Computed values

When the reaction [C4H7O2]* + Ru(tmm)(CO)3 → [C4H7O2]Ru(tmm)(CO)2* + CO (Ru(tmm)(CO)3 = tricarbonyl(trimethylenemethane)ruthenium) at a full inhibitor layer of butanoic acid (bound by nPrCOOH + OH* → C4H7O2* + H2O; 0.7 per nm²) on methylated a-SiO2 representing SiOCH, with surface densities of 2.8 nm⁻² for Si-CH3 and 1.4 nm⁻² for OH (10 Pa gas pressure, 1.45 nm² cell) is calculated with transition-state theory on ωB97M-V//r²SCAN+rVV10 (remark: not checked against measurements; an unconfirmed saddle; one patch of a glass that a learned potential made; the slab may have a lower form; with estimated vibrations), the log10 of the rate constant of the reaction from the adsorbed state in s⁻¹ (250 °C) is -5.0.
We ran transition-state theory on ωB97M-V//r²SCAN+rVV10 on the reaction [C2H3O2]* + Ru(dmpd)2 → dmpd* + [C2H3O2]Ru(dmpd) (Ru(dmpd)2 = bis(2,4-dimethylpentadienyl)ruthenium) at a full inhibitor layer of acetic acid (bound by AcOH + NH2* → C2H3O2* + NH3; 4.3 per nm²) on amorphous Si3N4 surface with 4.3 NH2 nm⁻² and 4.3 NH nm⁻² (10 Pa gas pressure, 1.16 nm² cell) (remark: not checked against measurements; from a constrained structure, not a true saddle; its edge-sharing tetrahedra may be unusually reactive; one patch of a glass that a learned potential made; the slab has a lower form; with estimated vibrations) and found that its log10 of the rate constant of the reaction from the adsorbed state in s⁻¹ (250 °C) is -40.7.
When the reaction Hf(NMe2)4 → Hf(NMe2)3* + NMe2* (Hf(NMe2)4 = tetrakis(dimethylamido)hafnium) at a full inhibitor layer of butanal (bound by butanal → C4H7O* + ½ H2; 4.0 per nm²), less one molecule per cell, on clean W(110) (10 Pa gas pressure, 1.48 nm² cell) is calculated with transition-state theory on rev-vdW-DF2//r²SCAN+rVV10 (remark: not checked against measurements; with estimated vibrations), the log10 of the rate constant of the reaction from the adsorbed state in s⁻¹ (250 °C) is 3.8.
We ran transition-state theory on HSE06-D3(BJ)//r²SCAN+rVV10 on the reaction O-H* + MoCl5 → O-MoCl4* + HCl at a full inhibitor layer of butanoic acid (bound by nPrCOOH + OH* → C4H7O2* + H2O; 4.5 per nm²) on a-Al2O3 (7.2 OH/nm²) (10 Pa gas pressure, 1.11 nm² cell) (remark: not checked against measurements; from a constrained structure, not a true saddle; one patch of a glass that a learned potential made; the slab has a lower form; with estimated vibrations) and found that its log10 of the rate constant of the reaction from the adsorbed state in s⁻¹ (400 °C) is -16.7.
We ran transition-state theory on optB88-vdW//r²SCAN+rVV10 on the reaction [C4H7O]* + Ru(tmm)(CO)3 → [C4H7O]Ru(tmm)(CO)2* + CO (Ru(tmm)(CO)3 = tricarbonyl(trimethylenemethane)ruthenium) at a full inhibitor layer of butanal (bound by butanal → C4H7O* + ½ H2; 3.8 per nm²), less one molecule per cell, on bare Ru(0001) (1.57 nm² cell, gas at 10 Pa) (remark: not checked against measurements; from a constrained structure, not a true saddle; with estimated vibrations) and found that its log10 of the rate constant of the reaction from the adsorbed state in s⁻¹ (250 °C) is 11.6, its log10 of the reverse rate constant in s⁻¹ (250 °C) is 6.3 and its log10 of the reaction probability per collision (250 °C) is -4.1.
When the reaction O-[C3H9Si]* + Ru(EtCp)2 → O-Ru(EtCp)* + [C3H9Si]EtCp (Ru(EtCp)2 = bis(ethylcyclopentadienyl)ruthenium) at a full inhibitor layer of (dimethylamino)trimethylsilane (bound by SiMe3(NMe2) + H* → SiC3H9* + C2H7N; 2.8 per nm²), less one molecule per cell, on Cu2O(100) with 5.6 bridging OH per nm² (a model of copper's native oxide) (1.43 nm² cell, gas at 10 Pa) is calculated with transition-state theory on HSE06-D3(BJ)//r²SCAN+rVV10 (remark: not checked against measurements; from a constrained structure, not a true saddle; with estimated vibrations), the log10 of the rate constant of the reaction from the adsorbed state in s⁻¹ (250 °C) is -39.9.
We ran transition-state theory on optB88-vdW//r²SCAN+rVV10 on the reaction Hf(NMe2)4 → C8H23HfN4* + H* (by C-H scission; Hf(NMe2)4 = tetrakis(dimethylamido)hafnium) at a full inhibitor layer of butanethiol (bound by BuSH → C4H9S* + ½ H2; 5.6 per nm²) on clean Cu(110) (10 Pa gas pressure, 1.08 nm² cell) (remark: not checked against measurements; a surface atom is drawn up, over an unknown barrier; from a constrained structure, not a true saddle; the inhibitors move aside, over an unknown barrier; with estimated vibrations) and found that its log10 of the rate constant of the reaction from the adsorbed state in s⁻¹ (250 °C) is -24.5.
We ran transition-state theory on optB88-vdW//r²SCAN+rVV10 on the reaction O-H* + HfCp(NMe2)3 → O-Hf(C5H5)(NMe2)2* + HNMe2 (HfCp(NMe2)3 = (cyclopentadienyl)tris(dimethylamido)hafnium) at a full inhibitor layer of butanoic acid (bound by nPrCOOH + OH* → C4H7O2* + H2O; 5.0 per nm²) on a-HfO2 (6.7 OH/nm²) (10 Pa gas pressure, 1.19 nm² cell) (remark: not checked against measurements; from a constrained structure, not a true saddle; one patch of a glass that a learned potential made; with estimated vibrations) and found that its log10 of the rate constant of the reaction from the adsorbed state in s⁻¹ (250 °C) is -78.3.
We ran transition-state theory on HSE06-D3(BJ)//r²SCAN+rVV10 on the reaction Si-H* + MoCl5 → Si-MoCl4* + HCl at a full inhibitor layer of butylphosphonic acid (bound by BuPO3H2 + H* → PC4H10O3* + H2; 5.1 per nm²), less one molecule per cell, on Si(100)-(2×1):H with one H per dimer atom (10 Pa gas pressure, 1.18 nm² cell) (remark: not checked against measurements; a higher saddle may lie on the way; an unconfirmed saddle; its electronic state is in doubt; with estimated vibrations) and found that its log10 of the rate constant of the reaction from the adsorbed state in s⁻¹ (400 °C) is -6.2.
We ran transition-state theory on optB88-vdW//r²SCAN+rVV10 on the reaction O-H* + MoCp2H2 → O-MoH2(C5H5)* + CpH (MoCp2H2 = bis(cyclopentadienyl)dihydridomolybdenum) on TiN(111) with θ(O) = 1 at the next N sites and θ(H) = 1/3 on top of the O (10 Pa gas pressure, 0.93 nm² cell) (remark: r2SCAN+rVV10 missed its lab check on sticking probabilities; a higher saddle may lie on the way; a lower path may exist; with estimated vibrations) and found that its log10 of the rate constant of the reaction from the adsorbed state in s⁻¹ (250 °C) is -9.9.